Computed values

the (110) La₄CSe₃ surface in P2/c (film 10.7 angstroms in thickness) was studied in HSE, where its workfunction equals 2.33 eV.

α-TiCl₃ was studied in r2SCAN+rVV10, where its max. atomic spin moment ms equals 0.896 Bohr magnetons.

Within DFT-LDA, the (100) surface of NbRhNi in Amm2 (9.6 Å film) is found to have a DOS within ~0.2 eV of EF of 0.802 states/eV per atom.

A film, in (112̄0) orientation, of PdAuSnSb (roughly 8 angstroms thick) was studied in r²SCAN, where its workfunction equals 4.68 eV.

Within DFT-LDA, the (110) CaIrB surface in C2/m (film 10.9 angstroms in thickness) is found to have a calculated bandgap energy of 0.00 eV.

Within r²SCAN, the (101) Hf₄NbZn₅ surface in P4/mmm (film 9.8 angstroms in thickness) is found to have a nearest-neighbor distance averaged over all atoms of 2.781 angstrom, a film thickness (nucleus to nucleus) of 9.480 angstrom and a minimum nearest-neighbour distance of 2.729 angstrom.

the (101) Sc₂PdCu₂ surface in P4/mbm (film 12.3 angstroms in thickness) was studied in BEEF-vdW, where its workfunction equals 3.42 eV.

Within GGA-PBEsol, the V_{Pt}⁰ defect (10-fold site) in LaPt₄Zn₆ in P6̄m2 (33-atom supercell, elemental reference states) is found to have an E_form of 1.98 eV.

the (100) Cs₂UO₄ surface in I4/mmm (film 10.9 angstroms in thickness) was studied in HSE, where its ionization energy equals 4.15 eV.

the (110) Mg₄HfAg₅ surface in P4/mmm (film 9.0 angstroms in thickness) was studied in HSE, where its DOS within ~0.2 eV of EF equals 0.488 states/eV per atom.

Ti₂AgCu₃ in P3m1 was studied in optPBE-vdW, where its DOS within ~0.4 eV of EF equals 0.760 states/eV per atom.

Within r2SCAN-L, the V_{Te}⁰ defect in ordered PbSnSe₁.₅Te₀.₅ in Pmmm (32-atom supercell, elemental reference states) (remark: doubtful: it includes the strain energy of another functional's geometry) is found to have an E_form of 1.86 eV.

Within DFT-LDA, LaSc₂NO₂ in P3̄m1 is found to have a DOS within ~0.4 eV of EF of 0.257 states/eV per atom.

ordered Hf₀.₅Zr₀.₅Zn₂ in F4̄3m was studied in mBEEF, where its DOS within ~0.4 eV of EF equals 0.953 states/eV per atom.

A neutral Ba vacancy in Ba2Mg6Ge3 in P31m (33-atom cell, from the pure elements) was studied in r²SCAN, where its E_form equals 2.98 eV.

Within r²SCAN, the Cd_{Mg} defect in Li₂Mg₂BiAs in P4̄m2 (sublattice concentration 1/8) is found to have a calculated maximum gap around the Fermi energy of 0.866 eV and a calculated HOMO-LUMO energy gap ΔEHL of 0.866 eV.

The Cd_{Sb} defect in famatinite Cu₃SbS₄ in I4̄2m (sublattice concentration 1/4) was studied in r²SCAN, where its energy of substitution equals -0.43 eV.

The Oᵢ⁰ defect in Cd₂GeSe₄ in I4̄ (35-atom supercell) was studied in r²SCAN, where its largest displacement magnitude among host-lattice atoms equals 0.549 angstrom.

A neutral As vacancy (site 1 of 2) in Sn4As3S in Cmmm (32-atom cell, from the pure elements) was studied in DFT-LDA (remark: doubtful: it includes the strain energy of another functional's geometry), where its E_form equals 1.00 eV.

Within r²SCAN, the (010) Zr₃MoRu₂Si₃ surface in Amm2 (film 17.7 angstroms in thickness) is found to have a γ_surf of 2.63 J/m².

Within HSE, a 2D sheet of ordered Sn₀.₅Ge₀.₅S₀.₅Te₀.₅ in Pm (2-layer stack) (remark: doubtful) is found to have an ionization energy of 5.12 eV.

Within HSE, the (010) surface of CdAs2 in P21/c (8.0 Å film) is found to have an ionization energy of 4.92 eV.

the (0001) Pu₂O₃ surface in P3̄m1 (film 11.7 angstroms in thickness) was studied in MACE-MPA-0 (machine-learned potential), where its γ_surf equals 0.77 J/m².

A 2D sheet of AlPS₄ in C2/m (3-layer stack) was studied in rVV10, where its ionization energy equals 6.25 eV.